DFT results

At the r2SCAN meta-GGA level, Ta₆GaSb (Pm3̄) shows a cell volume per atom of 17.8 Å³/atom.
According to DFT-LDA, CaMnRhP₂ (I4̄m2) (+1% strain applied along the [100] axis) has a cell volume per atom of 14.7 Å³/atom.
At the PET-MAD-S 1.6 (machine-learned potential) level, Au₂AgZn (P4/mmm) shows a cell volume per atom of 16.7 Å³/atom.
According to r2SCAN meta-GGA, GeSi₄C (Cm) has a cell volume per atom of 17.1 Å³/atom.